[r2SCAN+rVV10] amorphous Al2O3 with 7.2 F per nm², tricarbonyl(trimethylenemethane)ruthenium adsorbed on a full inhibitor layer of aniline (bound by aniline → aniline*; 0.9 per nm²), 1.11 nm² cell (remark: not checked against measurements; one patch of a glass that a learned potential made; the slab has a lower form): molecular adsorption energy (negative if bound) = -0.74 eV
[HSE06-D3(BJ)//r2SCAN+rVV10] amorphous WO3 surface bearing 4.1 OH groups per square nanometer, a model of the native oxide on W metal, tetrakis(dimethylamido)hafnium adsorbed on a full inhibitor layer of 3-hexyne (bound by hexyne + H* → C6H11*; 2.7 per nm²), supercell area of 1.46 nm² (remark: not checked against measurements; a structure isn't fully relaxed; one patch of a glass that a learned potential made): molecular adsorption energy (negative if bound) = -0.70 eV
[r2SCAN+rVV10] ruthenium (0001) surface with an ordered (2×2) oxygen adlayer in hcp hollows at 1/4 monolayer coverage, bis(ethylcyclopentadienyl)ruthenium adsorbed on a full inhibitor layer of aniline (bound by aniline → C6H6N* + ½ H2; 4.0 per nm²), supercell area of 1.76 nm² (remark: not checked against measurements): molecular adsorption energy (negative if bound) = -0.71 eV
[r2SCAN+rVV10] hydroxylated m-HfO2(-111) (2.3 terminal OH/nm², 2.3 bridging OH/nm²), MoF6 adsorbed, supercell area of 1.31 nm² (remark: not checked against measurements; includes a rearrangement of the surface; the adsorbed molecule has a nearly broken bond; the reference surface relaxed to a lower form): molecular adsorption energy (negative if bound) = -2.74 eV
[optB88-vdW//r2SCAN+rVV10] pristine (100) surface of TiN, bis(ethylcyclopentadienyl)ruthenium adsorbed on a full inhibitor layer of ethanethiol (bound by EtSH → C2H5S* + ½ H2; 5.0 per nm²), supercell area of 1.78 nm² (remark: not checked against measurements): molecular adsorption energy (negative if bound) = -0.80 eV
[optB88-vdW//r2SCAN+rVV10] amorphous Si3N4 with 4.3 NH2 and 4.3 NH per nm², carrying the product of RuCpEt(CO)2 → RuC9H10O2* (with new covalent bonds), H2 adsorbed, supercell area of 1.16 nm² (remark: not checked against measurements; one patch of a glass that a learned potential made; the reference surface relaxed to a lower form; the slab has a lower form): molecular adsorption energy (negative if bound) = -0.12 eV
[optB88-vdW//r2SCAN+rVV10] methylated amorphous SiO2 with 2.8 Si-CH3/nm² and 1.4 OH/nm² (model of SiOCH), bis(N,N'-diisopropylacetamidinato)cobalt adsorbed, supercell area of 1.45 nm² (remark: not checked against measurements; one patch of a glass that a learned potential made; the slab may have a lower form): molecular adsorption energy (negative if bound) = -1.45 eV
[optB88-vdW//r2SCAN+rVV10] pristine W(110), bis(cyclopentadienyl)dimethylhafnium adsorbed on a full inhibitor layer of butanethiol (bound by BuSH → C4H9S* + ½ H2; 6.1 per nm²), less one molecule per cell,, supercell area of 1.48 nm² (remark: not checked against measurements; the reference layer relaxed to a lower form): molecular adsorption energy (negative if bound) = -0.78 eV